Simulation summary

According to rev-vdW-DF2, Cu(dmap)2 adsorbed on Al-terminated θ-CuAl2(001) precovered with 2.7 C2H5 per nm² (1.83 nm² cell, dmap: 1-dimethylamino-2-propoxide) (remark: the surface itself rearranges; an adsorbed state may be short-lived) has a minimum adsorbate–surface Cu–Al distance of 2.40 Å, a minimum adsorbate–surface O–Al distance of 1.81 Å, a minimum adsorbate–surface N–Al distance of 2.31 Å, a d_max(C-C) within the adsorbate of 1.54 Å, a length of the Cu–O bond in the adsorbed state of 2.20 Å and a d_max(C-O) within the adsorbate of 1.45 Å.